[rev-vdW-DF2//r2SCAN+rVV10] ZrF4 in the amorphous phase, reaction Zr(OCH3)4* → Zr vacancy + Zr(OCH3)4(g) at a top Zr atom (originally bonded to 6 F), in-plane supercell area: 1.39 nm2 (remark: not checked against measurements; a state may be metastable; one site of one small amorphous model): energy cost of releasing the etch product from the surface into the gas phase = 3.05 eV
[HSE06] triclinic ordered GeSe0.75S0.25 (P-1), Rh substituting for Ge (Rh_{Ge}), ordered alloy, Wyckoff 2i, site coordination 1 S + 2 Se, d_avg = 2.53 Å (remark: a lower state may be missing; a charge may not be stable): zero-phonon line for hole capture in charge state -1 = 0.86 eV, structural relaxation energy after a defect of charge -1 captures a hole = 0.40 eV, ⟨ħω⟩ (h⁺ capture, initial q = -1) = 15 meV, lower-bound Huang-Rhys factor for capture of a hole by the defect with charge -1 = 27.3, classical activation energy for non-radiative capture of a hole by the defect with charge -1 = 0.14 eV, vertical emission energy for radiative hole capture by the -1 state = 0.47 eV
[r2SCAN+rVV10] amorphous SiO2 surface with 4.1 OH groups per nm², band of the antisymmetric C-H stretch of CH2 bonded to C and N (the lower in wavenumber of 2 such; one mode per cell) at the reacting site before the step (O)2Hf(NEtMe)2* + H2O → (O)2Hf(NEtMe)(OH)* + HNEtMe (earlier: Hf(NEtMe)4 binds at O-H and loses NEtMe as HNEtMe, then the grafted group loses NEtMe as HNEtMe to another O-H), slab model with a cell area of 1.5 nm² (remark: not checked against measurements; one small patch, and a learned potential made the glass): integrated IR absorption intensity per cell, polarised along the surface normal = 1.0 km/mol
[r2SCAN ΔSCF] indium zinc oxide (amorphous, 5 In per 1 Zn), O atom (of a hydroxyl; neighbours In at 2.23 Å (which has 5 O), In at 2.23 Å (5 O), In at 2.27 Å (6 O); H at 0.988 Å; 0.99 Å from the defect) at interstitial H (charge +1; as a hydroxyl; nearest metals In at 2.6 Å, In at 2.8 Å, In at 2.9 Å, In at 2.9 Å and In at 3.1 Å) (remark: a learned potential made the glass; without the cell's charged background, about 0.2 eV higher per unit of positive charge): oxygen 1s core-level binding energy minus its mean value in the film without defects = 1.92 eV